First-principles data

ordered InSe0.5S0.5 in P-3m1, free-standing 2D crystal, 2 layers / PET-OMat-S+D3(BJ) (machine-learned potential) / cleavage energy: 0.3 J/m²
SnBiSbTe4 in R3m, sheet, 1 layer / LDA / cleavage energy: 0.3 J/m²
GaTe in R3m, sheet, 1 layer / r²SCAN+D3(BJ) (remark: doubtful: it includes the strain energy of another functional's geometry) / cleavage energy: 0.2 J/m²
Sb2S3 in R-3m, free-standing 2D crystal, 2 layers / r²SCAN+D3(BJ) / cleavage energy: 0.3 J/m²
MnBiSbTe4 in R3m, free-standing 2D crystal, 2 layers / PET-OMat-S+D3(BJ) (machine-learned potential) / cleavage energy: 0.4 J/m²
ordered SnS1.5Se0.5 in Pm, free-standing 2D crystal, 1 layer / PET-OMAD-S+D3(BJ) (machine-learned potential) / cleavage energy: 0.5 J/m²
BiSbSe2Te in R3m, sheet, 1 layer / r²SCAN+D3(BJ) / cleavage energy: 0.3 J/m²
PdPtAsI in R3m, free-standing 2D crystal, 1 layer / PBE+D3(BJ) / cleavage energy: 0.8 J/m²